Q: What does HSE06 ΔSCF on r²SCAN+rVV10 geometries give for a surface Ga atom (bonded to 2 As, and to F and N of the adsorbate; 0.2 Å below the adsorbate-free surface's top heavy atom) beside reacted NF3 (split into FN (on As and Ga) and 2 × F (on Ga)) on bare GaAs(110) (coverage 0.74 per nm²) (remark: its lab check passed, but had no case like this; other products may be lower)?
A: The Ga 2p3/2 BE shift from the substrate signal is -0.05 eV.

Task: estimate the HSE06 ΔSCF on r²SCAN+rVV10 geometries result for a surface Ga atom (bonded to 4 O, and to Cl of the adsorbate; 0.3 Å below the adsorbate-free surface's top heavy atom) beside reacted HfCl4 (split into Cl3Hf (on Ga and O) and Cl (on Ga)) on bare β-Ga2O3(010) (coverage 0.73 per nm²) (remark: its lab check passed, but had no case like this; the surface is metastable, as it has a lower form; other products may be lower).
Answer: Ga 2p3/2 BE shift from the substrate signal 0.14 eV

Q: What does r²SCAN ΔSCF on r²SCAN+rVV10 geometries give for a surface Ga atom (bonded to 4 O, and to N of the adsorbate; 1.0 Å below the adsorbate-free surface's top heavy atom; one of 2 alike) beside intact adsorbed In(NMe2)3 on amorphous InGaZnO4 bearing 6.9 OH groups per square nanometer (θ = 0.86 nm⁻²) (remark: its lab check passed, but had no case like this; one small patch, and a learned potential made the glass; the surface is metastable, as it has a lower form)?
A: The Ga 2p3/2 BE shift from the substrate signal is 0.26 eV, the Ga 2p3/2 CLS in the initial-state approximation, relative to the substrate peak is 0.03 eV and the final-state contribution to the Ga 2p3/2 core-level shift relative to the substrate peak is 0.23 eV.